Calculated properties

According to r2SCAN, an O vacancy with added 2 F near the interface of amorphous Al2O3 on bixbyite In2O3(001) (1.2 Å into the amorphous Al2O3 from interface 1) (remark: one site in one model; shallow levels aren't counted) has a thermodynamically stable charge state for all Fermi levels in the gap of bixbyite In2O3 of 0.00 e.